Simulation summary

r2SCAN + spin-orbit coupling predicts that C10H4N4S4 (P2_1/c, No. 14) has a magnitude of the valence-band spin splitting of 0.00 meV, a VB spin-splitting coefficient α of 0.00 eV Å, a conduction band spin-splitting energy of 0.00 meV and a CB spin-splitting coefficient α of 0.00 eV Å.
r2SCAN + spin-orbit coupling predicts that Cl4LiY (I4_1/a, No. 88) has a magnitude of the valence-band spin splitting of 0.00 meV, a VB spin-splitting coefficient α of 0.00 eV Å, a conduction band spin-splitting energy of 0.00 meV and a CB spin-splitting coefficient α of 0.00 eV Å.
r2SCAN + spin-orbit coupling gives AlCs2H6Rb (Fm-3m, No. 225) a magnitude of the valence-band spin splitting of 0.00 meV, a VB spin-splitting coefficient α of 0.00 eV Å, a conduction band spin-splitting energy of 0.00 meV and a CB spin-splitting coefficient α of 0.00 eV Å.
r2SCAN + spin-orbit coupling predicts that YMgAlS4 (Imma) has a magnitude of the valence-band spin splitting of 0.00 meV, a VB spin-splitting coefficient α of 0.00 eV Å, a conduction band spin-splitting energy of 0.00 meV and a CB spin-splitting coefficient α of 0.00 eV Å.
r2SCAN + spin-orbit coupling gives O12Sc6Te (R-3, No. 148) a magnitude of the valence-band spin splitting of 0.00 meV, a VB spin-splitting coefficient α of 0.00 eV Å, a conduction band spin-splitting energy of 0.00 meV and a CB spin-splitting coefficient α of 0.00 eV Å.
r2SCAN + spin-orbit coupling predicts that Hf3O8Pb (P2, No. 3) has a magnitude of the valence-band spin splitting of 7 meV, a conduction band spin-splitting energy of 0.00 meV and a CB spin-splitting coefficient α of 0.07 eV Å.
r2SCAN + spin-orbit coupling gives NaLiHfF6 (P-31c) a magnitude of the valence-band spin splitting of 0.00 meV, a VB spin-splitting coefficient α of 0.00 eV Å, a conduction band spin-splitting energy of 0.00 meV and a CB spin-splitting coefficient α of 0.00 eV Å.
r2SCAN + spin-orbit coupling predicts that FrCuCl6 (P-1) has a magnitude of the valence-band spin splitting of 0.00 meV, a VB spin-splitting coefficient α of 0.00 eV Å, a conduction band spin-splitting energy of 0.00 meV and a CB spin-splitting coefficient α of 0.00 eV Å.
r2SCAN + spin-orbit coupling gives Li2O6PuSr (R-3, No. 148) a magnitude of the valence-band spin splitting of 0.00 meV, a VB spin-splitting coefficient α of 0.00 eV Å, a conduction band spin-splitting energy of 0.00 meV and a CB spin-splitting coefficient α of 0.00 eV Å.
r2SCAN + spin-orbit coupling gives rhombohedral AlF6K2Li (R-3m, No. 166) a magnitude of the valence-band spin splitting of 0.00 meV, a VB spin-splitting coefficient α of 0.00 eV Å, a conduction band spin-splitting energy of 0.00 meV and a CB spin-splitting coefficient α of 0.00 eV Å.
r2SCAN + spin-orbit coupling predicts that I6Li2Se (R-3, No. 148) has a magnitude of the valence-band spin splitting of 0.00 meV, a VB spin-splitting coefficient α of 0.00 eV Å, a conduction band spin-splitting energy of 0.00 meV and a CB spin-splitting coefficient α of 0.00 eV Å.
r2SCAN + spin-orbit coupling gives Mo2O9SbY (C2/c, No. 15) a magnitude of the valence-band spin splitting of 0.00 meV, a VB spin-splitting coefficient α of 0.00 eV Å, a conduction band spin-splitting energy of 0.00 meV and a CB spin-splitting coefficient α of 0.00 eV Å.
r2SCAN + spin-orbit coupling predicts that AsCaISr (R3m, No. 160) has a magnitude of the valence-band spin splitting of 0.00 meV and a conduction band spin-splitting energy of 0.00 meV.
r2SCAN + spin-orbit coupling gives Bi2CuSbO6 (P21/c) a magnitude of the valence-band spin splitting of 0.00 meV, a VB spin-splitting coefficient α of 0.00 eV Å, a conduction band spin-splitting energy of 0.00 meV and a CB spin-splitting coefficient α of 0.00 eV Å.
r2SCAN + spin-orbit coupling gives Cd2CsKP2 (P-3m1, No. 164) a magnitude of the valence-band spin splitting of 0.00 meV, a VB spin-splitting coefficient α of 0.00 eV Å, a conduction band spin-splitting energy of 0.00 meV and a CB spin-splitting coefficient α of 0.00 eV Å.
r2SCAN + spin-orbit coupling gives AtCaH (P4/nmm, No. 129) a magnitude of the valence-band spin splitting of 0.00 meV, a VB spin-splitting coefficient α of 0.00 eV Å, a conduction band spin-splitting energy of 0.00 meV and a CB spin-splitting coefficient α of 0.00 eV Å.
r2SCAN + spin-orbit coupling predicts that C13H12N2O5 (P-1) has a magnitude of the valence-band spin splitting of 0.00 meV, a VB spin-splitting coefficient α of 0.00 eV Å, a conduction band spin-splitting energy of 0.00 meV and a CB spin-splitting coefficient α of 0.00 eV Å.
r2SCAN + spin-orbit coupling predicts that CeMgS3 (P2_1/m, No. 11) has a magnitude of the valence-band spin splitting of 0.00 meV, a VB spin-splitting coefficient α of 0.00 eV Å, a conduction band spin-splitting energy of 0.00 meV and a CB spin-splitting coefficient α of 0.00 eV Å.
r2SCAN + spin-orbit coupling predicts that zinc sulfate (ZnSO4) (Pmn2_1, No. 31) has a magnitude of the valence-band spin splitting of 0.00 meV and a conduction band spin-splitting energy of 0.00 meV.
r2SCAN + spin-orbit coupling predicts that KGaPo2 (I4/mcm) has a magnitude of the valence-band spin splitting of 0.00 meV, a VB spin-splitting coefficient α of 0.00 eV Å, a conduction band spin-splitting energy of 0.00 meV and a CB spin-splitting coefficient α of 0.00 eV Å.
r2SCAN + spin-orbit coupling gives Cl6IrNaRb2 (P-3m1, No. 164) a magnitude of the valence-band spin splitting of 0.00 meV, a VB spin-splitting coefficient α of 0.00 eV Å, a conduction band spin-splitting energy of 0.00 meV and a CB spin-splitting coefficient α of 0.00 eV Å.
r2SCAN + spin-orbit coupling predicts that BaCl4Cs2 (Pbam, No. 55) has a magnitude of the valence-band spin splitting of 0.00 meV, a VB spin-splitting coefficient α of 0.00 eV Å, a conduction band spin-splitting energy of 0.00 meV and a CB spin-splitting coefficient α of 0.00 eV Å.
r2SCAN + spin-orbit coupling gives cesium zinc phosphate (CsZnPO4) (Pnma, No. 62) a magnitude of the valence-band spin splitting of 0.00 meV, a VB spin-splitting coefficient α of 0.00 eV Å, a conduction band spin-splitting energy of 0.00 meV and a CB spin-splitting coefficient α of 0.00 eV Å.
r2SCAN + spin-orbit coupling predicts that Br4CsGeRb (I4mm, No. 107) has a magnitude of the valence-band spin splitting of 0.00 meV, a VB spin-splitting coefficient α of 0.13 eV Å, a conduction band spin-splitting energy of 0.00 meV and a CB spin-splitting coefficient α of 0.13 eV Å.